First-principles data

HSE06 on r²SCAN geometries run on a-InGaZnO4 (low density, 5.53 g/cc), O atom (bonded to 2 Ga and 1 Zn; 3.85 Å from the defect) at an O vacancy (charge 0; the missing O was bonded to 1 In, 1 Ga and 2 Zn; nearest metals In at 1.9 Å, Zn at 2.0 Å, Zn at 2.2 Å, Ga at 2.3 Å and Zn at 3.6 Å) (remark: such values missed their lab check; a learned potential made the glass) finished: ¹⁷O C_Q = 4.80 MHz